{"compound": "Si dangling bond with three N back-bonds plus an added H atom near the interface between Si3N4 and the polar faces of GaN", "system": "1.0 Å into amorphous Si3N4 from interface 2 (N face, (000-1), of GaN)", "method": "HISS", "remark": "one site in one model; a lower structure may be missing; a form with H as a separate proton is probably lower; not checked against measurements", "passivation reaction energy (negative if exothermic) exchanging atoms with H2 molecules (Fermi level at mid-gap of GaN) [eV]": -0.44}